grain-boundary W in fcc Cu (Σ19 symmetric tilt, (331) plane, [1-10] axis) (one solute atom per 1.11 nm²) was studied in PBEsol (remark: the same calculation in r2SCAN missed its lab check), where its E_seg at the most favorable segregation site, relative to a substitutional site in bulk Cu (negative if bound) equals -0.39 eV.